DFT results

We ran HSE on Ba₂BiV₃O₁₁ [No. 14] and found that its computed VBM–CBM gap is 4.50 eV.